{"formula": "EuSe2 (europium selenide)", "sg": "Fddd", "xc": "DFT (PBEsol)", "f → unoccupied band transition energy within Hubbard-I [eV]": 1.2}
{"formula": "Ba2 O4 Po1", "sg": "Cmce", "xc": "r2SCAN meta-GGA", "magnetization M [Bohr magnetons per atom]": 0.0}